TaNiP (Pnma) by r2SCAN meta-GGA → enthalpy of formation -0.81 eV/atom
Y₂CuGe (Amm2) by r2SCAN+rVV10 → compression modulus 80 GPa
NaSbI₄ (C2/m) by r2SCAN+rVV10 → calculated band gap 1.65 eV
2H-AlN by r2SCAN+rVV10 → ρ 3.29 g/cm³, energy relative to the most stable decomposition products -1665 meV/atom, atomization energy per atom 5.96 eV/atom [measured: density = 3.26 g/cm³ (wurtzite, 300 K), cohesive energy = 267 kcal/mol]
inverse spinel Zn₂SnO₄ (Imma) by the study of doping limits (r2SCAN+rVV10, against HSE06's band edges) → n-type doping limit below the conduction band minimum -0.583 eV, E_pin(p-type) − E_VBM 1.20 eV
Na₂HfTe₃(10-1) (C2/m) by r2SCAN+rVV10 → E_surf 0.36 J m-2
Fe₁₅RuPt₄₀ (P1) by r2SCAN meta-GGA → ρ 17.64 g/cm³, energy relative to the most stable decomposition products 80 meV/atom, atomization energy per atom 5.64 eV/atom, total DOS at the Fermi energy 0.70 per eV per atom
chalcopyrite-type ZnSiP₂ by r2SCAN meta-GGA → r2SCAN electronic dielectric constant 9.49 [measured: electronic permittivity = 9.68 (along c, 300 K, infrared reflectivity)]
BiPd₂Te₃ (P2₁) by r2SCAN meta-GGA → compression modulus 74 GPa
Mg2VO4Cl (Pbcm) by DD-r2SCANH → calculated band gap 6.18 eV
Na₃Ba₇Ir₂ (Cmmm) by r2SCAN meta-GGA → compression modulus 14 GPa
Cu₆AlGe (Pmm2) by r2SCAN meta-GGA → shear modulus G 59 GPa, E-modulus 155 GPa
Nd₂Ir (Pnma) by r2SCAN meta-GGA → ρ 9.96 g/cm³, energy relative to the most stable decomposition products -3 meV/atom, total DOS at the Fermi energy 0.72 per eV per atom
La₁₂Ni₆Al (Im-3) by r2SCAN meta-GGA → compression modulus 40 GPa
AuZnAl (Fddd) by r2SCAN meta-GGA → enthalpy of formation -0.31 eV/atom
NaSbP₂S₆(10-1) (P2₁) by r2SCAN+rVV10 → ionization potential (IP) 6.33 eV